Simulation summary

Q: What does LDA give for B3GaP4 in P3m1?
A: The density of states within about 0.2 eV of the Fermi level is 0.109 states/eV per atom.

Q: What does r²SCAN+rVV10 give for molybdenum(IV) selenide in R-3m?
A: The density of states within about 0.2 eV of the Fermi level is 0.323 states/eV per atom and the mean Fermi velocity is 3.672 10⁵ m/s.

Q: What does optB88-vdW give for TaMo8 in I4/mmm?
A: The density of states within about 0.2 eV of the Fermi level is 0.547 states/eV per atom.

Task: estimate the MS-B86bl result for Co2SnGe2 in P-3m1.
Answer: density of states within about 0.2 eV of the Fermi level 0.531 states/eV per atom

Task: estimate the MS1 result for SrPdSn2Si in I4mm.
Answer: density of states within about 0.2 eV of the Fermi level 0.302 states/eV per atom

Q: What does r²SCAN give for WNiCu2 in P4mm?
A: The density of states within about 0.2 eV of the Fermi level is 0.598 states/eV per atom and the mean Fermi velocity is 4.332 10⁵ m/s.

Q: What does rVV10 give for Hf2PtTe6 in P-3m1?
A: The density of states within about 0.2 eV of the Fermi level is 0.280 states/eV per atom, the shear modulus (Hill average) is 20.73 GPa, the Young's modulus (Hill average) is 51.81 GPa, the elastic constant C11 is 89.04 GPa, the elastic constant C12 is 24.54 GPa and the elastic constant C13 is 18.04 GPa.

Task: estimate the PBEsol+SOC result for Pt3Ni2In in P4/mmm.
Answer: density of states within about 0.2 eV of the Fermi level 1.163 states/eV per atom, largest spin moment on one atom 0.481 μB and largest orbital moment on one atom, in size 0.073 μB

Q: What does v2-sregTM give for V2Zn5Fe in C222 (remark: doubtful)?
A: The density of states within about 0.2 eV of the Fermi level is 0.534 states/eV per atom, the spin polarisation near the Fermi level is 44.95 % and the largest spin moment on one atom is 2.210 μB.

Q: What does r²SCAN give for MgP in P-6m2?
A: The density of states within about 0.2 eV of the Fermi level is 0.175 states/eV per atom.

Q: What does HSE give for Ir2CoNi in C2/m (+1.5% uniaxial strain along [100], other dimensions held)?
A: The density of states within about 0.2 eV of the Fermi level is 0.417 states/eV per atom, the spin polarisation near the Fermi level is -23.76 %, the largest spin moment on one atom is 2.398 μB, the energy relative to the unstrained cell is 4.322 meV/atom and the uniaxial stress, positive in tension is 6.796 GPa.

Task: estimate the MS0 result for SrAgIn2 in R3m.
Answer: density of states within about 0.2 eV of the Fermi level 0.369 states/eV per atom and mean Fermi velocity 7.616 10⁵ m/s

Task: estimate the GGA-PBEsol result for Ba2Zn2Al in Immm (on the lattice of Sr2Zn2Al).
Answer: density of states within about 0.2 eV of the Fermi level 0.749 states/eV per atom

Q: What does LAK give for In3S in R-3m (with the lattice vectors of In3Se)?
A: The density of states within about 0.2 eV of the Fermi level is 0.320 states/eV per atom and the mean Fermi velocity is 7.295 10⁵ m/s.

Task: estimate the GGA-PBEsol result for RhCu2 in Fd-3m.
Answer: density of states within about 0.2 eV of the Fermi level 1.086 states/eV per atom, spin polarisation near the Fermi level -48.95 % and largest spin moment on one atom 0.497 μB

Q: What does BEEF-vdW give for Y3SbSe2 in Immm (with the lattice vectors of Y3SbTe2)?
A: The density of states within about 0.2 eV of the Fermi level is 0.558 states/eV per atom.